Calculated properties

At the RPBE at r²SCAN's lattice level, C on Si's site next to Ge on Si's site in beta-Si3N4 (P63/m) (charge -2, C1 symmetry) (remark: further local modes may be missing) shows a ⟨d(C–N)⟩ over 3 N neighbors of the defect C of 1.488 Å.